First-principles data

With DD-RSH-CAM, we obtain for chlorine in an interstitial position (Cl_{i}) in wurtzite aluminium nitride [#186] (remark: this charge state isn't settled) a shortest Cl–N separation, defect charge +2 of 1.61 angstrom.